First-principles data

Mg_3 on TiN(111):NH, with NH in all sites of the next N layer, lowest in energy among the heaped or upright isomers by r2SCAN+rVV10 (remark: an idealized termination) → shortest Mg-Mg distance in the cluster 3.13 Å, shortest bond length to surface N 2.09 Å, sum of the Bader charges of the cluster atoms 2.21 e, net Hirshfeld spin moment of the cluster 0.0 μB, adhesion energy from a single-point free-cluster reference at the supported geometry (positive if bound) 4.11 eV
Mg_6 on clean β-Si$_3$N$_4$(0001), most favorable lying-down configuration by r2SCAN+rVV10 (remark: the surface is metastable, as it has a lower form; the flat form isn't level) → shortest Mg-Mg distance in the cluster 2.95 Å, shortest bond length to surface N 2.04 Å, sum of the Bader charges of the cluster atoms 8.98 e, net Hirshfeld spin moment of the cluster 0.7 μB, adhesion energy from a single-point free-cluster reference at the supported geometry (positive if bound) 18.12 eV
a 6-atom Mg cluster on monolayer MoTe2, lowest flat-lying form by r2SCAN+rVV10 → shortest Mg-Mg distance in the cluster 2.97 Å, shortest bond length to surface Te 2.98 Å, net Hirshfeld spin moment of the cluster 0.0 μB, adhesion energy from a single-point free-cluster reference at the supported geometry (positive if bound) 3.04 eV
a 6-atom Mg cluster on bare rutile TiO2(110), lowest heaped or upright form by r2SCAN+rVV10 (remark: depends on the slab's thickness) → shortest Mg-Mg distance in the cluster 2.78 Å, shortest bond length to surface O 1.92 Å, net Hirshfeld spin moment of the cluster 0.0 μB, adhesion energy from a single-point free-cluster reference at the supported geometry (positive if bound) 10.84 eV
a 4-atom Mg cluster on Ru(0001), lowest heaped or upright form by r2SCAN+rVV10 → shortest Mg-Mg distance in the cluster 3.05 Å, shortest bond length to surface Ru 2.58 Å, sum of the Bader charges of the cluster atoms 3.16 e, net Hirshfeld spin moment of the cluster 0.5 μB, adhesion energy from a single-point free-cluster reference at the supported geometry (positive if bound) 6.99 eV
adsorbed Mg cluster of size n = 6 on Ag(111), most favorable lying-down configuration by r2SCAN+rVV10 → shortest Mg-Mg distance in the cluster 3.09 Å, shortest bond length to surface Ag 2.65 Å, sum of the Bader charges of the cluster atoms 5.11 e, net Hirshfeld spin moment of the cluster 0.0 μB, adhesion energy from a single-point free-cluster reference at the supported geometry (positive if bound) 8.48 eV